DFT results

DFT-LDA predicts that InTe [Fm-3m] has a density of states within about 0.2 eV of the Fermi energy of 0.496 states/eV per atom.